{"formula": "Fe3Si", "sg": "Fm-3m", "xc": "LDA", "electronic density of states near the Fermi level (within about 0.2 eV) [states/eV per atom]": 0.973, "mean magnitude of the group velocity on the Fermi surface [10⁵ m/s]": 1.897, "spin polarization around the Fermi energy [%]": 13.26, "maximum local spin moment [Bohr magnetons]": 2.400, "lab value": "ordered moment 2.3 μB (D03, for Fe, B site, approximate, neutron diffraction)"}
{"formula": "NiPt", "case": "(110) film, about 8 Å thick ({100} on the underlying cubic axes), with Au for the outermost Pt", "xc": "PBE", "electronic density of states near the Fermi level (within about 0.2 eV) [states/eV per atom]": 1.392, "spin polarization around the Fermi energy [%]": -61.85, "maximum local spin moment [Bohr magnetons]": 0.709}
{"formula": "iridium germanide (IrGe)", "sg": "Pnma, no. 62", "xc": "r²SCAN+SOC", "electronic density of states near the Fermi level (within about 0.2 eV) [states/eV per atom]": 0.519}
{"formula": "AlBAs2", "sg": "C2/m", "xc": "LDA", "electronic density of states near the Fermi level (within about 0.2 eV) [states/eV per atom]": 0.118}
{"formula": "WPtNi", "sg": "Imm2", "case": "(100) surface, 6.8 Å film", "xc": "LDA", "electronic density of states near the Fermi level (within about 0.2 eV) [states/eV per atom]": 0.862}
{"formula": "Cu-Zn compound CuZn", "sg": "R3̄m, no. 166", "case": "(101̄0) face, 4.5-Å-thick slab", "xc": "WC", "remark": "doubtful", "electronic density of states near the Fermi level (within about 0.2 eV) [states/eV per atom]": 0.361}
{"formula": "CrFe2Al", "sg": "Fm-3m", "case": "(110) surface, 5.9 Å film", "xc": "PBE", "remark": "doubtful", "electronic density of states near the Fermi level (within about 0.2 eV) [states/eV per atom]": 1.043, "spin polarization around the Fermi energy [%]": -44.41, "maximum local spin moment [Bohr magnetons]": 1.947}
{"formula": "MoSeTe", "sg": "P2₁/m, no. 11", "case": "2D form, 5L", "xc": "r²SCAN+D3(BJ)", "electronic density of states near the Fermi level (within about 0.2 eV) [states/eV per atom]": 0.307}
{"formula": "Ta-W compound TaW₆", "sg": "Fmmm, no. 69", "case": "(010) face, 11.2-Å-thick slab", "xc": "PBEsol", "electronic density of states near the Fermi level (within about 0.2 eV) [states/eV per atom]": 0.670}
{"formula": "Ti2W3", "sg": "C2/m", "case": "(100) surface, 12.9 Å film", "xc": "PBEsol", "electronic density of states near the Fermi level (within about 0.2 eV) [states/eV per atom]": 1.196}
{"formula": "SnSb", "sg": "I-4m2", "case": "(100) surface, 6.0 Å film", "xc": "PBEsol", "electronic density of states near the Fermi level (within about 0.2 eV) [states/eV per atom]": 0.514}
{"formula": "rutile VO₂", "case": "(001) face, 5.7-Å-thick slab", "xc": "RPBE", "electronic density of states near the Fermi level (within about 0.2 eV) [states/eV per atom]": 0.525, "spin polarization around the Fermi energy [%]": 99.99, "maximum local spin moment [Bohr magnetons]": 1.165}
{"formula": "1T-PdTe₂", "case": "(101̄0) face, 14.2-Å-thick slab", "xc": "WC", "electronic density of states near the Fermi level (within about 0.2 eV) [states/eV per atom]": 0.401}
{"formula": "L12 FeNi₃", "case": "(111) face, 8.1-Å-thick slab", "xc": "PBEsol", "electronic density of states near the Fermi level (within about 0.2 eV) [states/eV per atom]": 0.818, "spin polarization around the Fermi energy [%]": -67.68, "maximum local spin moment [Bohr magnetons]": 2.912}
{"formula": "titanium nitride (TiN)", "case": "(110) face, 10.4-Å-thick slab", "xc": "WC", "electronic density of states near the Fermi level (within about 0.2 eV) [states/eV per atom]": 0.442}
{"formula": "α-Zr", "sg": "P6₃/mmc, no. 194", "xc": "r2SCAN", "electronic density of states near the Fermi level (within about 0.2 eV) [states/eV per atom]": 0.851, "mean magnitude of the group velocity on the Fermi surface [10⁵ m/s]": 3.384}
{"formula": "NiAs-type SnAu", "case": "(101̄0) face, 15.0-Å-thick slab", "xc": "LDA", "electronic density of states near the Fermi level (within about 0.2 eV) [states/eV per atom]": 0.425}
{"formula": "Ca-Au-Cd compound CaAu₂Cd", "case": "(110) thin film, about 7 Å thick, with indium in place of the outermost calcium", "xc": "r2SCAN", "remark": "doubtful", "electronic density of states near the Fermi level (within about 0.2 eV) [states/eV per atom]": 0.292}
{"formula": "Mo-Ir compound MoIr₃", "sg": "Pm3̄m, no. 221", "case": "(111) face, 4.4-Å-thick slab", "xc": "LDA (VWN)", "electronic density of states near the Fermi level (within about 0.2 eV) [states/eV per atom]": 1.023}
{"formula": "Ni2Cu3", "sg": "C2/m", "case": "(001) surface, 8.0 Å film", "xc": "PBE", "remark": "doubtful", "electronic density of states near the Fermi level (within about 0.2 eV) [states/eV per atom]": 1.068}
{"formula": "Co-Ni-In compound CoNiIn₂", "sg": "P4/mmm, no. 123", "case": "(110) face, 6.5-Å-thick slab", "xc": "LDA", "electronic density of states near the Fermi level (within about 0.2 eV) [states/eV per atom]": 0.810, "maximum local spin moment [Bohr magnetons]": 0.214}
{"formula": "hafnium tungsten nitride (HfWN₂)", "sg": "P6̄m2, no. 187", "case": "(112̄0) face, 7.3-Å-thick slab", "xc": "revPBE", "electronic density of states near the Fermi level (within about 0.2 eV) [states/eV per atom]": 0.554}
{"formula": "gold copper antimonide (AuCuSb)", "sg": "Pmm2, no. 25", "case": "(010) face, 6.3-Å-thick slab", "xc": "r2SCAN", "electronic density of states near the Fermi level (within about 0.2 eV) [states/eV per atom]": 0.511}
{"formula": "nickel oxide (NiO)", "case": "(001) thin film, about 8 Å thick, with magnesium in place of the outermost nickel", "xc": "WC", "electronic density of states near the Fermi level (within about 0.2 eV) [states/eV per atom]": 0.213, "spin polarization around the Fermi energy [%]": -7.35, "maximum local spin moment [Bohr magnetons]": 1.433}
{"formula": "Al-Cu compound Al₂Cu", "sg": "C2/m, no. 12", "case": "(001) face, 4.5-Å-thick slab", "xc": "r²SCAN+rVV10", "electronic density of states near the Fermi level (within about 0.2 eV) [states/eV per atom]": 0.430}
{"formula": "WC-type MoP", "xc": "PBEsol", "electronic density of states near the Fermi level (within about 0.2 eV) [states/eV per atom]": 0.405, "mean magnitude of the group velocity on the Fermi surface [10⁵ m/s]": 6.040}
{"formula": "Ru-Ni-Al compound RuNiAl₂", "sg": "P4/mmm, no. 123", "case": "(110) face, 6.3-Å-thick slab", "xc": "PBEsol", "electronic density of states near the Fermi level (within about 0.2 eV) [states/eV per atom]": 0.489}
{"formula": "Cu-Al compound CuAl₄", "sg": "I4/m, no. 87", "case": "(001) face, 3.9-Å-thick slab", "xc": "PBEsol", "electronic density of states near the Fermi level (within about 0.2 eV) [states/eV per atom]": 0.808}
{"formula": "Pd2Ni3", "sg": "C2/m", "case": "(001) surface, 10.9 Å film", "xc": "LDA", "electronic density of states near the Fermi level (within about 0.2 eV) [states/eV per atom]": 1.574, "spin polarization around the Fermi energy [%]": -74.61, "maximum local spin moment [Bohr magnetons]": 0.794}
{"formula": "lanthanum iron silicide (LaFeSi)", "sg": "P4/nmm, no. 129", "xc": "PBEsol", "electronic density of states near the Fermi level (within about 0.2 eV) [states/eV per atom]": 0.907}
{"formula": "C40 VSi2", "sg": "P6422", "case": "(0001) surface, 10.6 Å film", "xc": "LDA", "electronic density of states near the Fermi level (within about 0.2 eV) [states/eV per atom]": 0.828, "spin polarization around the Fermi energy [%]": -2.80, "maximum local spin moment [Bohr magnetons]": 0.642}
{"formula": "KHg2", "case": "(110) film, about 11 Å thick, with In for the outermost Hg", "xc": "LDA", "electronic density of states near the Fermi level (within about 0.2 eV) [states/eV per atom]": 0.564}